First-principles data

- S1 Se2 Sn2 Te1 (Imm2), (110) slab, 16.3 Å film: N12 work function 4.57 eV
- Cd3 Li2 Mg1 Sc2 Te8 (C2): r2SCAN (remark: doubtful) hole mass (harmonic mean over directions) 0.947 m_e
- Hf1 S2 Se1 Te1 V1, 2D sheet: r2SCAN+rVV10 work function 5.62 eV
- As1 Ga7 P3 Sb3 (P1), neutral $\mathrm{v_{P}}$ (site 1 of 3), 42-atom cell, from the pure elements: vdW-DF2 (remark: doubtful: it includes the strain energy of another functional's geometry) formation energy 2.10 eV
- C4 Ta1 Ti3 (Cmmm): PBEsol lattice constant a 6.125 Å, lattice constant b 8.665 Å, lattice constant c 3.068 Å
- Al4 Co3 Cu1 (P4/mmm), (110) slab, 8.0 Å film: HSE06 work function 4.70 eV
- Bi1 O2 Zr2 (I4/mmm), (101) slab, 7.1 Å film: HSE06 calculated smallest direct gap 0.947 eV
- Ag6 Pt5 (C2/m): PBEsol bulk modulus 181 GPa
- In3Al3P5Sb (Pm), Ru substituting for In (next to 4 P), 1 in 6: r2SCAN lattice constant a 5.767 Å, lattice constant b 4.013 Å, lattice constant c 12.18 Å, mean distance from the doped site to its 4 nearest neighbours 2.311 Å, change in volume per atom -2.916 %
- Al1 Co3 Ge4 Y2 (P$\bar{4}$m2): PBEsol lattice constant a 3.989 Å, lattice constant c 9.986 Å
- Ba1 O8 Sr3 (Pmm2): PBEsol volume 18.0 Å³ per atom
- Ca1 Ga1 Ni2 (P6$_3$/mmc), (10$\bar{1}$0) slab, 3.5 Å film: HSE06 (remark: doubtful: it includes the strain energy of another functional's geometry) surface energy 1.53 J/m²
- As3 Ga1 In3 P1 (P3m1): PBEsol volume 26.1 Å³ per atom
- BaPd2Al9 (P6/mmm), neutral Pd vacancy, 24-atom cell, from the pure elements: SevenNet-0 (machine-learned potential) formation energy 2.18 eV
- PbSnS2 (C2/m), (010) surface, 8.2 Å film: HSE06 (remark: doubtful: the cells may differ in a second way, such as a distortion that only some of them made, so their differences needn't come from the stated change) electron affinity 3.19 eV
- bismuth-I, $\mathrm{Y_{Bi}}$, 1 in 32: HSE06 substitution energy -1.03 eV
- Hf2 N5 Ti1 Zr2 (I4mm): PBEsol (remark: without LO-TO splitting) highest zone-center phonon 632 cm⁻¹
- Mo5Cr3N8 (P3m1): PBEsol density of states within about 0.4 eV of the Fermi level 0.547 states/eV per atom, shear modulus (Hill average) 234.1 GPa, Young's modulus (Hill average) 581.8 GPa, elastic constant C11 649.1 GPa, elastic constant C12 209.8 GPa, elastic constant C13 216.9 GPa
- GeS$_2$ (germanium disulfide) (I$\bar{4}$2d), $\mathrm{Te_{S}}$, 5% Te: HSE06 lattice constant a 5.790 Å, lattice constant c 9.073 Å, mean distance from the doped site to its 2 nearest neighbours 2.544 Å, change in volume per atom 2.696 %
- As2 In5 N2 Sb1 (R3m), (11$\bar{2}$0) slab, 8.0 Å film: PBEsol electron affinity 4.45 eV
- C4 Hf8 N1 (R$\bar{3}$m), $\mathrm{O_{C}}$ (site 1 of 2), 1 in 8: r2SCAN (remark: doubtful) substitution energy -3.30 eV
- CdSbO2Cl (P21/m), (010) surface, 6.0 Å film: HISS+SOC calculated smallest direct gap 4.147 eV
- Hf2ZrTiSe8 (C2/m), sheet, 3 layers: rev-vdW-DF2 ionization energy 5.62 eV
- Au1 Cu1 Mg4 (I422): r2SCAN density of states within about 0.4 eV of the Fermi level 0.334 states/eV per atom